We ran AM05 on FeZnPb2O6 (space group #146) and found that its calculated band gap is 0.00 eV.